When HgTl4S2 (100) [P-1, #2] (15.5 Å film) is calculated with HISS+SOC, the calculated bandgap is 1.6 eV. When MgFeRhPt [F-43m, #216] is calculated with HSE06, the calculated bandgap is 0.0 eV.